Calculated properties

| Crystal | Space group | Theory | Result |
|---|---|---|---|
| YScPt2 | P4/mmm | r2SCAN | second-order elastic constant C13 110.6 GPa; second-order elastic constant C33 194.4 GPa; second-order elastic constant C44 42.71 GPa; Poisson's ratio (Hill) 0.361; polycrystalline longitudinal elastic wave velocity v_l 4.103 km s⁻¹; isotropic aggregate V_S 1.913 km s⁻¹ |
| CeZnGe | P63/mmc | PBEsol | second-order elastic constant C13 47.57 GPa; second-order elastic constant C33 94.76 GPa; second-order elastic constant C44 73.70 GPa; maximum local spin moment 0.561 μB; Poisson's ratio (Hill) 0.185; polycrystalline longitudinal elastic wave velocity v_l 4.658 km s⁻¹ |
| LaPdCuZn | R3m | HSE06 | second-order elastic constant C13 46.62 GPa; second-order elastic constant C33 106.5 GPa; second-order elastic constant C44 22.26 GPa; Poisson's ratio (Hill) 0.327; polycrystalline longitudinal elastic wave velocity v_l 3.824 km s⁻¹; isotropic aggregate V_S 1.938 km s⁻¹ |
| GaPbIO6 | P312 | r2SCAN | second-order elastic constant C13 62.63 GPa; second-order elastic constant C33 120.4 GPa; second-order elastic constant C44 42.16 GPa; Poisson's ratio (Hill) 0.309; polycrystalline longitudinal elastic wave velocity v_l 5.052 km s⁻¹; isotropic aggregate V_S 2.654 km s⁻¹ |